Simulation summary

tetragonal La₅NS₄(110) surface (No. 139), 5.7 Å film by HSE (remark: doubtful: it includes the strain energy of another functional's geometry) => specific surface energy 0.54 J m⁻²
monoclinic AgGaP₂S₆ (No. 5), 2D sheet, 2 layers by N12-SX => EA 4.05 eV
corundum-type Ga₂O₃ by HSE => E_form -1.93 eV per atom [lab value: Ga2O3 (C2/m): formation enthalpy = -1080 kJ/mol (298 K)]
CdGePAs (Cc), Si substituting for P, 1 in 8 by HSE (remark: doubtful: it includes the strain energy of another functional's geometry) => energy of substitution 1.70 eV
orthorhombic ordered Ge₀.₇₅Si₀.₂₅ (No. 51), Ge-site C (C_Ge) (site 1 of 3), 1 in 24 by r2SCAN+SOC => energy of substitution 2.23 eV
tetragonal Co₂Cu₅(101) surface (No. 139), 10.0 Å film by GGA-PBEsol => work function 4.52 eV
Hf₂TaSe₆, neutral Se vacancy defect (Vac_Se) in a sheet, 36-atom cell by r²SCAN (remark: doubtful) => work function 4.83 eV
cubic ZrTiMoPd (No. 216) by HSE => calculated energy band gap 0.00 eV
monoclinic Mg₂YGa₄(001) surface (No. 15), 11.5 Å film by r²SCAN => work function 3.85 eV
orthorhombic Sc₂ZrO (No. 65), neutral Sc vacancy defect (Vac_Sc), 36-atom cell by r2SCAN+rVV10 => D(E) averaged from about 0.4 eV below to about 0.4 eV above EF 0.856 states/eV per atom
monoclinic Li₂PtO₃(010) surface (No. 12), 9.0 Å film by SevenNet-0+D3(BJ) (machine-learned potential) => specific surface energy 2.25 J m⁻²
Ga2BAs2Sb (Cm), C substituting for B, 1 in 5 by LDA (remark: doubtful: it includes the strain energy of another functional's geometry) => energy of substitution 2.70 eV
monoclinic Na₂Li₂NpO₅(010) surface (No. 8), 9.0 Å film by HSE => magnetic moment 0.10 Bohr magnetons per atom
AuRhO2 (P63/mmc), (10-10) surface, 10.6 Å film by HISS+SOC => calculated energy band gap 1.30 eV
InPbClI₂, I-site Te (Te_I) in a sheet, 8.33% Te by HSE => calculated width of the largest electronic gap close to EF 1.426 eV, calculated E_gap (HOMO-LUMO) 0.000 eV
rhombohedral Sc₄CoZnGa₂ (No. 166), Zn-site Cd (Cd_Zn), 1 in 4 by r2SCAN+rVV10 => D(E) averaged from about 0.4 eV below to about 0.4 eV above EF 0.446 states/eV per atom, spin polarization near EF 1.67 %, total spin magnetic moment of the cell 2.675 Bohr magnetons, largest on-site spin moment 1.675 Bohr magnetons